tetragonal Mn2OSe [I-42d, #122], constrained to the Zn2OSe lattice by DFT (r2SCAN) => average nearest-neighbour interatomic distance 2.108 Å, average Mn-site bond length (2 nearest neighbors) 1.988 Å
tetragonal Co-Ag-Sn compound CoAgSn4 [P4/mmm, #123], constrained to the CoCuSn4 lattice by DFT (r2SCAN) => average nearest-neighbour interatomic distance 2.675 Å, average Ag-site bond length (8 nearest neighbors) 2.779 Å